First-principles data

A (10-10) film of ZnO (about 11 Å thick) was studied in PBE0@PBE, where its CBM depth below vacuum equals 4.6 eV.